Na2NiZnO4 in P2/m, No. 10, +1.2% uniaxial strain along [100]; vdW-DF-C09; electronic density of states near the Fermi level (within about 0.2 eV): 0.313 states/eV per atom
LaIr2B2C in I4/mmm, No. 139; HSE06 hybrid DFT; electronic density of states near the Fermi level (within about 0.2 eV): 0.313 states/eV per atom
rocksalt HfC in Fm-3m, No. 225, +3% biaxial strain in the (111) plane, other dimensions held; r2SCAN meta-GGA; electronic density of states near the Fermi level (within about 0.2 eV): 0.126 states/eV per atom; strain-induced change in total energy: 40.73 meV per atom; avg. in-plane stress (+ = tension): 16.32 GPa
SnTi2Te6 in P-31m, No. 162; HISS; electronic density of states near the Fermi level (within about 0.2 eV): 0.343 states/eV per atom